Computed values

We ran ωB97M-V/SMD//B3LYP-D4 with 12 explicit outer waters on the monocation [RhCl(OH)(H2O)4]⁺ in water solution (S = 0 state in an octahedral environment) and found that its total intrinsic atomic orbital charge on the outer waters is 0.40 e.
We ran r2SCAN ΔSCF on r2SCAN+rVV10 geometries on a C atom (bonded to 3 H and S) of intact adsorbed MeSH on bare Rh(111) surface (areal coverage of 1.01 per square nanometer) (remark: not checked against measurements; at best metastable, as a reacted form is lower) and found that its core-level C 1s binding-energy shift (relative to C bonded to 3 H and S in gaseous MeSH, after adding the adsorbate-free surface's work function) is -1.47 eV, its initial-state part of the C 1s shift (relative to C bonded to 3 H and S in gaseous MeSH, after adding the adsorbate-free surface's work function) is 1.50 eV and its final-state (screening) part of the C 1s shift (relative to C bonded to 3 H and S in gaseous MeSH, after adding the adsorbate-free surface's work function) is -2.97 eV.
We ran r2SCAN+rVV10//rev-vdW-DF2 on the elementary step MoOCl3* → MoCl3* + O* on Cl-covered Mo(110) with 8.0 preadsorbed Cl atoms per nm² (cell cross-section 1.12 nm^2) (remark: the same calculation in rev-vdW-DF2 missed its lab check on clean surfaces' barriers; the layer rearranges into a higher form than its reference, and a lower one may exist) and found that its activation barrier from the adsorbed reactant is 0.94 eV, its energy of the transition state relative to the gas-phase reactant is -0.09 eV and its energy of the transition state less that on the clean surface, both relative to the gas is 5.10 eV.
When the reaction Ni(acac)2* + H* → Ni(acac)* + Hacac* on Al-terminated NiAl(100) (Hacac: acetylacetone (enol), acac: acetylacetonate) is calculated with rev-vdW-DF2 (remark: this method puts whole depositions too far uphill), the reaction energy (each species adsorbed separately) is 0.01 eV.
We ran DD-RSH-CAM on Ru on Al's site in Al7BN8 in Cm (an ordered alloy, on the 4b site with 4 N neighbours at a mean 1.90 Å) (remark: a charge may not be stable; the carriers may be the host's own) and found that its lowest stable charge is -4 e.
We ran rev-vdW-DF2 on Hf(cyclo[CCHCHCHCH])Cp(NH)Cl adsorbed on Hf/N-terminated HfN(100) (remark: this method missed its lab check) and found that its formation energy (against Hf(s), CH4(g), HCl(g), NH3(g) and H2(g)) is 4.69 eV.
When an O atom (of a hydroxyl; neighbours In at 2.20 Å (which has 6 O), In at 2.20 Å (5 O), In at 2.48 Å (4 O); H at 0.967 Å; 0.97 Å from the defect) at interstitial H (charge -1; as a hydroxyl; nearest metals In at 2.5 Å, In at 2.5 Å, Zn at 2.9 Å, In at 2.9 Å and Zn at 3.0 Å) in amorphous In-Ga-Zn oxide (In:Ga:Zn = 2:1:3) is calculated with r2SCAN ΔSCF (remark: a learned potential made the glass; metals trap two of the electrons, and in HSE06 such forms are almost never as stable as charge +1; includes a lasting rearrangement of the glass; without the cell's charged background, about 0.2 eV higher per unit of positive charge), the core-level O 1s binding-energy shift (relative to its element's mean in the defect-free film) is 1.42 eV.
We ran rev-vdW-DF2 on Si3H8(ads) → SiH3SiH2SiH2(ads) + H(ads) on Si-terminated IrSi(011), axes b < a < c, at an F precoverage of 5.1 nm⁻² (cell cross-section 1.57 nm^2) (remark: this method missed its lab check on clean surfaces' barriers; any barrier to entering the layer is left out) and found that its energy of the transition state relative to the gas-phase reactant is -0.75 eV.
When an F atom (bonded to In of the surface) of the adsorbed product of the step WF6 → WF5* + F* on InP(110) (clean surface) (areal coverage of 0.68 per square nanometer) is calculated with HSE06 ΔSCF on r2SCAN+rVV10 geometries (remark: its lab check passed, but had no case like this; the product may have lower forms), the core-level F 1s binding energy (from the vacuum level of the adsorbate-free surface, calibrated to one measured line) is 687.32 eV.
We ran HISS on Li on Ga's site next to interstitial F in wurtzite GaN in P63mc (net spin 0 μB at charge -1 and 1 μB at charge -2) and found that its mass-weighted displacement ΔQ between the charge states (-1/-2) is 6.05 amu^½ Å and its largest displacement of an atom between the charge states (-1/-2) is 1.27 Å.
We ran PBEsol on r2SCAN geometries on interstitial Ti in a-SiCN:H with 39 at.% H (charge +1, Fermi level at the gap centre, ⟨lowest-energy site⟩ averaged over the simulation cells) (remark: not checked against measurements; the glass is a bond-switching model) and found that its solution energy (against bulk Ti) is 0.77 eV and its solution energy (against a free Ti atom) is -5.05 eV.
We ran HISS on a missing As atom near the interface of Al2O3 on In0.5Ga0.5As(001) terminated by cations (7.9 Å into the In0.5Ga0.5As from interface 1, the upper cation-terminated (001) face of In0.5Ga0.5As against Al2O3, at a site bonded to 2 Ga + 2 In, Fermi level at the VBM of In0.5Ga0.5As, against grey As) (remark: one site in one model; the defect moves or rebonds away from this site; not converged with the cell's size; not checked against measurements) and found that its formation energy (charge -3) is 6.88 eV.
When a primary knock-on tellurium atom in Sb2Te3 (tetradymite structure, recoil atom with 6 Sb bonds, 140-atom supercell at 0 K, r2SCAN+rVV10 equilibrium lattice, kicked along [0.09 0.91 -1 -0.23], 41° off the nearest bond, line of flight 0.9 Å from the Te atom 4.3 Å ahead, one trajectory, recoil energy 17.2 eV) is calculated with HSE06 on r2SCAN geometries (remark: not checked against measurements), the potential energy over the perfect crystal's (at the trajectory's highest frame) is 11.72 eV.
When Rh filling a single Ni vacancy 0.7 Å beneath the δ-Ni2Si(100) surface with Ni termination (axes chosen so that b < a < c) is calculated with RPBE on rescaled rev-vdW-DF2 geometries (remark: the same calculation in rev-vdW-DF2 missed its lab check on pure metals; the clean slab may be magnetic), the substitution energy (Rh taken from solid Rh, Ni returned to ferromagnetic solid Ni) is -0.25 eV.
When the band of the antisymmetric C-H stretch of CH3 bonded to Si (6 modes per cell) at the reacting site after the step SiMe3(NMe2) → SiMe3* + NMe2* on bare α-quartz SiO2(0001), closed by siloxane bridges (1.4 nm² cell) is calculated with rev-vdW-DF2 (remark: such values missed their lab check in r2SCAN+rVV10; the product may have lower forms), the harmonic wavenumber (intensity-weighted mean) is 3016 cm-1.
We ran r2SCAN+rVV10 on an MFM capacitor at 0 V (ferroelectric: Pca21 Hf0.5Zr0.5O2 (111), both electrodes: Rh (111)) (6 cation planes thick, ordered alloy, fcc Rh strained to fit the film, abrupt single-domain model, polarization counted from cubic fluorite, with 1/2 O added for each outermost cation at its top interface, polarized away from the top interface, at the interface that the polarization points toward) (remark: not checked against measurements) and found that its areal density of contacts from the film's O to the electrode's Rh is 6.6 per nm², its shortest length of contacts from the film's O to the electrode's Rh is 2.02 Å, its mean length of contacts from the film's O to the electrode's Rh is 2.06 Å, its areal density of contacts from the film's Zr to the electrode's Rh is 17.7 per nm², its shortest length of contacts from the film's Zr to the electrode's Rh is 2.89 Å and its mean length of contacts from the film's Zr to the electrode's Rh is 3.38 Å.